According to PBEsol on r2SCAN+rVV10 geometries, an isolated slab of 6 cation layers cleaved from bulk rutile TiO2 (P42/mnm) along the (101) plane (2×1 cell, with 1 NH3 taken up on each face per 50 Å² cell) (remark: not checked against measurements; these methods wrongly put other TiO2 phases below rutile) has a 0 K formation energy E_f relative to bulk rutile (P42/mnm) and NH3(g) of 179.9 meV per cation.